DFT results

Within DFT (r2SCAN), an O atom (bonded to 1 In, 1 Ga and 1 Zn; 2.99 Å from the defect) at interstitial H (charge -1; as a hydroxyl; nearest metals Ga at 2.3 Å, Zn at 2.4 Å, Zn at 2.7 Å, Ga at 2.8 Å and In at 2.9 Å) in InGaZnO4 in a low-density amorphous state at 5.53 g/cm³ (remark: such values missed their lab check; a learned potential made the glass; metals trap two of the electrons, and in HSE06 such forms are almost never as stable as charge +1) is found to have a ¹⁷O QCC (C_Q) of 5.54 MHz and a quadrupolar asymmetry parameter ηQ of 0.72.
Within HSE06 on r2SCAN geometries, an O atom (bonded to 3 In and 1 Zn; 2.93 Å from the defect) at interstitial H (charge +1; as a hydroxyl; nearest metals Zn at 2.4 Å, In at 2.7 Å, Ga at 2.8 Å, In at 2.8 Å and Zn at 3.0 Å) in amorphous In-Ga-Zn oxide (In:Ga:Zn = 5:1:3) (remark: such values missed their lab check; a learned potential made the glass) is found to have a ¹⁷O QCC (C_Q) of 2.83 MHz.
An O atom (bonded to 4 Zn at 1.93 to 2.05 Å) (the higher in coupling of 2 such) in amorphous gallium-zinc oxide (1:5 Ga:Zn) (defect-free, melt-quenched sample 2) was studied in r2SCAN with semicore states (remark: such values missed their lab check; a learned potential made the glass), where its ¹⁷O QCC (C_Q) equals 1.57 MHz.
Within LAK on r2SCAN geometries, an O atom (bonded to 3 Ga and 1 Zn; 2.97 Å from the defect) at an O vacancy (charge 0; the missing O was bonded to 1 Ga and 3 Zn; nearest metals Ga at 1.6 Å, Zn at 1.6 Å, Zn at 1.9 Å, Zn at 2.5 Å and Zn at 3.3 Å) in a-InGaZnO (In:Ga:Zn = 1:3:6) (remark: such values missed their lab check; a learned potential made the glass) is found to have a ¹⁷O QCC (C_Q) of -2.23 MHz.
Within DFT (r2SCAN), an O atom (bonded to 2 In and 2 Ga; 3.34 Å from the defect) at interstitial H (charge +1; as a hydroxyl; nearest metals Zn at 2.3 Å, Zn at 2.4 Å, In at 2.7 Å, In at 2.8 Å and Ga at 2.9 Å) in a-InGaZnO (In:Ga:Zn = 4:2:3) (remark: such values missed their lab check; a learned potential made the glass; the structure isn't a minimum in HSE06; includes a lasting rearrangement of the glass) is found to have a ¹⁷O QCC (C_Q) of -2.05 MHz and a quadrupolar asymmetry parameter ηQ of 0.82.
Within HSE06 on r2SCAN geometries, an O atom (bonded to 3 Ga; 3.43 Å from the defect) at interstitial H (charge +1; as a hydroxyl; nearest metals Ga at 2.4 Å, Ga at 2.5 Å, Ga at 3.0 Å, Ga at 3.3 Å and Ga at 3.4 Å) in amorphous Ga2O3 (remark: such values missed their lab check; a learned potential made the glass) is found to have a ¹⁷O QCC (C_Q) of 6.31 MHz.
Within DFT (r2SCAN), an O atom (bonded to 2 In and 1 Ga; 3.37 Å from the defect) at an O vacancy (charge +2; the missing O was bonded to 4 In; nearest metals In at 2.4 Å, Ga at 2.4 Å, In at 2.6 Å, In at 2.7 Å and In at 2.7 Å) in a-InGaZnO (In:Ga:Zn = 3:1:1) (remark: such values missed their lab check; a learned potential made the glass; the structure isn't a minimum in HSE06) is found to have a ¹⁷O QCC (C_Q) of 3.15 MHz and a quadrupolar asymmetry parameter ηQ of 0.81.
Within HSE06 on r2SCAN geometries, an O atom (bonded to 3 In; 3.16 Å from the defect) at an O vacancy holding one H (charge -1; as H on metal; the missing O was bonded to 1 In and 2 Ga; nearest metals Ga at 1.9 Å, Ga at 2.1 Å, In at 2.2 Å, In at 3.5 Å and Ga at 3.7 Å) in amorphous indium-gallium oxide (1:1 In:Ga) (remark: such values missed their lab check; a learned potential made the glass; metals trap two of the electrons, and in HSE06 such forms are almost never as stable as charge +1) is found to have a ¹⁷O QCC (C_Q) of 4.95 MHz.
An O atom (bonded to 2 Ga and 1 Zn; 2.76 Å from the defect) at interstitial H (charge +1; as a hydroxyl; nearest metals Ga at 2.4 Å, Zn at 2.4 Å, Ga at 2.6 Å, Ga at 3.1 Å and Ga at 3.2 Å) in amorphous gallium-zinc oxide (5:1 Ga:Zn) was studied in DFT (r2SCAN) (remark: such values missed their lab check; a learned potential made the glass; the sign means little, as η is near 1), where its ¹⁷O QCC (C_Q) equals 5.34 MHz and its quadrupolar asymmetry parameter ηQ equals 0.94.
Within LAK on r2SCAN geometries, an O atom (bonded to 3 In and 1 Ga; 3.49 Å from the defect) at interstitial H (charge +1; as a hydroxyl; nearest metals Zn at 2.2 Å, In at 2.6 Å, In at 2.7 Å, In at 2.8 Å and In at 2.9 Å) in a-InGaZnO (In:Ga:Zn = 10:1:1) (remark: such values missed their lab check; a learned potential made the glass) is found to have a ¹⁷O QCC (C_Q) of -1.85 MHz.
An O atom (bonded to 2 In and 2 Zn; 3.62 Å from the defect) at interstitial H (charge +1; as a hydroxyl; nearest metals Zn at 2.6 Å, Ga at 2.7 Å, Zn at 2.8 Å, Zn at 2.8 Å and In at 2.9 Å) in amorphous In-Ga-Zn oxide (In:Ga:Zn = 5:1:6) was studied in DFT (r2SCAN) (remark: such values missed their lab check; a learned potential made the glass), where its ¹⁷O QCC (C_Q) equals -2.47 MHz and its quadrupolar asymmetry parameter ηQ equals 0.79.
An O atom (bonded to 1 In and 3 Zn at 2.00 to 2.08 Å) in a-InGaZnO (In:Ga:Zn = 1:1:2) (defect-free, melt-quenched sample 4) was studied in DFT (r2SCAN) (remark: such values missed their lab check; a learned potential made the glass), where its ¹⁷O QCC (C_Q) equals -1.07 MHz and its quadrupolar asymmetry parameter ηQ equals 0.55.